Simulation summary

- clean wz-ZnO(10-10) surface, Zn atom (in C2H5Zn; bonded to C, and to O of the surface) of the adsorbed product of the step ZnEt2 → ZnEt* + Et*, surface concentration Γ = 0.75 nm⁻²: PBEsol ΔSCF on r²SCAN+rVV10 geometries (remark: its lab check passed, but had no case like this; the product may have lower forms) ΔBE(Zn 2p3/2) vs. the substrate peak 1.45 eV